formula & symmetry & theory & gap slope with pressure [meV/GPa] & calculated gap slope with log volume [eV] & calculated least direct gap slope with log volume [eV] & hydrostatic bulk modulus [GPa] & measured \\
\hline
GeS (germanium(II) sulfide) & Fddd & DFT (r2SCAN) & -161 & 4.24 & 3.55 & 26.3 & GeS (alpha-SnS type, Pnma): bulk modulus = 40.7 GPa \\